Simulation summary

tetragonal Sr4SbPBr2 (space group I-4m2, no. 119), pressure: 1 GPa; HSE06; calculated energy gap 1.73 eV
tetragonal ReAlSn (space group I4mm, no. 107); PBEsol; calculated energy gap 0.22 eV